DFT results

| formula | symmetry | functional | remark | enthalpy of formation [eV per atom] | experiment |
|---|---|---|---|---|---|
| CsCdI2Br | C2, No. 5 | PBE+SOC | - | -1.28 | - |
| ordered Co2Hf0.5Zr0.5Si2 | Cmmm, No. 65 | DFT (r2SCAN) | doubtful: it includes the strain energy of another functional's geometry | -0.73 | - |
| Nb4S3Se3Te2 | P3m1 | MACE-MPA-0 (machine-learned potential) | doubtful: it includes the strain energy of another functional's geometry | -0.80 | - |
| Fe3Ni3C2 | C2 | DFT (PBE) | doubtful: it includes the strain energy of another functional's geometry | 0.07 | - |
| MgCuPCl | I-4m2 | DFT (PBEsol) | doubtful: it includes the strain energy of another functional's geometry | -0.47 | - |
| InBi | R-3m, No. 166 | DFT (LDA) | - | 0.07 | - |
| NaBiO3 | R-3c, No. 167 | WC | doubtful: it includes the strain energy of another functional's geometry | -1.13 | - |
| Ge2Si | I4/mmm | DFT (PBE) | - | 0.45 | - |
| hexagonal BaVS3 | P63/mmc | DFT (LDA) | doubtful: it includes the strain energy of another functional's geometry | -1.68 | - |
| AlGaO3 | R32, No. 155 | DFT (r2SCAN) | doubtful: it includes the strain energy of another functional's geometry | -2.72 | - |
| PbCd4S5 | C2/m, No. 12 | DFT (r2SCAN) | - | -0.73 | - |
| delta-TiN | - | DFT (r2SCAN) | - | -1.98 | formation enthalpy = -336 kJ/mol, or -1.74 eV/atom (NaCl type, 298 K) |
| Sb2PClI2 | Pmc21, No. 26 | PBE+D3(BJ) | - | -0.40 | - |
| SrAg4PSb | R3m, No. 160 | DFT (r2SCAN) | doubtful: it includes the strain energy of another functional's geometry | -0.32 | - |
| In3N2As | Imm2, No. 44 | DFT (PBEsol) | - | 0.03 | - |
| TaWC2 | P4/mmm, No. 123 | PW91 | - | -0.23 | - |